Calculated properties

Calculations on V_O defect in amorphous InGaZnO4 with a low density of 5.53 g/cm³ (168-atom supercell, sample 4) with DD-PBE0 (remark: a learned potential made the glass; not checked against measurements; corrected for the glass's own relaxation) yield a thermodynamic (+2/0) level measured downwards from the conduction band minimum, with the site optimized separately for each charge state of 0.65 eV.